First-principles data

amorphous SiO2 bearing 4.1 OH groups per square nanometer, reacted AlMe2(OiPr) (split into C4H10AlO (on O) and CH3 (on Si)), adsorption density 0.69 nm⁻² by r2SCAN on r2SCAN+rVV10 geometries (remark: one small patch, and a learned potential made the glass; the surface is metastable, as it has a lower form; other products may be lower) -> shift of the vacuum level by the adsorbate (relative to the adsorbate-free surface) -0.44 eV
F-terminated Si(100)-(2×1) (one F per dimer atom), reacted AlCl3 (split into AlCl2F (with F from the slab, on F) and Cl (on Si)), adsorption density 0.85 nm⁻² by r2SCAN on r2SCAN+rVV10 geometries (remark: other products may be lower) -> shift of the vacuum level by the adsorbate (relative to the adsorbate-free surface) 0.02 eV
(0001)-oriented α-Al2O3 with its surface hydroxylated to 15.3 bridging OH per nm², adsorbed product of the step O-H* + ZrCl4 → O-ZrCl3* + HCl, adsorption density 0.73 nm⁻² by r2SCAN on r2SCAN+rVV10 geometries (remark: the product may have lower forms) -> shift of the vacuum level by the adsorbate (relative to the adsorbate-free surface) 1.55 eV
clean monoclinic HfO2(-111) surface, intact adsorbed C2H4, adsorption density 0.76 nm⁻² by r2SCAN on r2SCAN+rVV10 geometries -> shift of the vacuum level by the adsorbate (relative to the adsorbate-free surface) -0.26 eV